[SevenNet-0 (machine-learned potential)] Ta₂NbAl₉ (C2/m, No. 12), (100) slab, 4.2 Å slab: surface energy per unit area = 1.80 J/m²
[SCAN] diamond cubic silicon, neutral Cu in an interstitial position, vs. pure elements, 32 atoms/cell (remark: doubtful: it includes the strain energy of another functional's geometry): formation energy E_f = 1.75 eV